Task: estimate the DD-PBE0 on HSE06 geometries result for an arsenic-on-gallium substitution in hexagonal gallium nitride (charge +1, spin 1/2, about C3v symmetry, nucleus: Ga with 4 N at 1.95 Å, 3.03 Å from the atom with the most spin) (remark: this charge is never the stable one; the isotropic part lacks core polarization).
Answer: isotropic ⁶⁹Ga hyperfine coupling a -9.96 MHz and axial ⁶⁹Ga hyperfine coupling b (A∥ = a + 2b) 0.57 MHz

Q: What does r2SCAN on HSE06 geometries give for the complex formed by a nitrogen-on-oxygen substitution and a nitrogen-on-oxygen substitution in β-gallium(III) oxide (charge +1, spin 1/2, on the O site with 3 Ga at a mean 1.87 Å and the O site with 3 Ga at a mean 1.87 Å, about C2h symmetry, nucleus: Ga with 6 O at 1.93 to 2.08 Å, 3.74 Å from the atom with the most spin, mean of 4 alike) (remark: this charge is never the stable one; the isotropic part lacks core polarization; in a test radical the isotropic part was over 25% off the all-electron value)?
A: The isotropic ⁶⁹Ga hyperfine coupling a is -5.18 MHz and the axial ⁶⁹Ga hyperfine coupling b (A∥ = a + 2b) is 0.41 MHz.

Task: estimate the PBEsol on HSE06 geometries result for Tc on Ga's site in InGaZnO4 in P2/m (Ga and Zn ordered in rows, charge +3, spin 1/2, about Cs symmetry, nucleus: Ga with 4 O at 1.84 to 1.91 Å, 3.3 Å from the atom with the most spin) (remark: the isotropic part lacks core polarization).
Answer: isotropic ⁶⁹Ga hyperfine coupling a 64.3 MHz and axial ⁶⁹Ga hyperfine coupling b (A∥ = a + 2b) 2.77 MHz

Task: estimate the PBEsol on HSE06 geometries result for a carbon interstitial defect in zinc-blende gallium arsenide (charge 0, spin 1, about Cs symmetry, nucleus: Ga with 1 C at 1.97 Å and 3 As at 2.43 to 2.54 Å, 1.97 Å from the atom with the most spin, the lower in isotropic coupling's size of 2 such) (remark: the isotropic part lacks core polarization).
Answer: isotropic ⁶⁹Ga hyperfine coupling a 96.2 MHz and axial ⁶⁹Ga hyperfine coupling b (A∥ = a + 2b) 4.10 MHz

Q: What does DD-PBE0 on HSE06 geometries give for interstitial Ga in zinc-blende GaP in F-43m (charge 0, spin 1/2, about Cs symmetry, nucleus: Ga with 3 P at 2.38 to 2.62 Å and 4 Ga at 2.67 to 2.76 Å, part of the defect, 2.67 Å from the atom with the most spin) (remark: this charge is never the stable one; the state is in doubt; the isotropic part lacks core polarization)?
A: The isotropic ⁶⁹Ga hyperfine coupling a is 55.2 MHz and the axial ⁶⁹Ga hyperfine coupling b (A∥ = a + 2b) is 16.2 MHz.